First-principles data

crystal; symmetry; system; functional; remark; quadrupole coupling eQVzz/h of ⁴⁵Sc [MHz]; field-gradient asymmetry η
monoclinic HfO2; P21/c, monoclinic; carbon replacing oxygen adjacent to scandium replacing hafnium, charge +1, spin 1, on the O site with 3 Hf at a mean 2.08 Å, about C1 symmetry, nucleus: Sc with 6 O at 2.06 to 2.19 Å and 1 C at 2.31 Å, part of the defect, 2.31 Å from the atom with the most spin; HSE06; "not checked against measurements; the ground state is unsure"; 16.3; 0.59